Calculations on the band of the symmetric Si-C stretch of CH3 bonded to Si (mixed with the symmetric Si-O stretch of O bonded to two Si; one mode per cell) at the reacting site before the step O-SiMe3* + WF6 → O-WF5* + SiMe3F (earlier: SiMe3(NMe2) binds at O-H and loses NMe2 as HNMe2) on α-cristobalite SiO₂(101) surface with 4.9 single silanol groups per nm² (1.6 nm² cell) with DFT (PBEsol) yield a mean bond distance of the stretching bonds of 1.864 Å.